We ran PBEsol on monoclinic Cu2CrAlO4 [C2/m] and found that its E_form is -1.8 eV per atom. We ran EAM (force field) on D022 TaPd3 [I4/mmm] (+1.5% biaxial strain in the (001) plane) and found that its wavenumber of the lowest-lying optical phonon at the Brillouin zone centre (negative if imaginary) is 97.46 cm-1. We ran OFR2 on In4Co4BiSb3 [P-43m] (+1% uniaxial strain along [110]) and found that its density of states within about 0.4 eV of the Fermi energy is 0.786 states/eV per atom. We ran PBEsol on Y2Sc6C [Fm-3m] and found that its intrinsic resistivity at 300 K is 94 micro-ohm cm.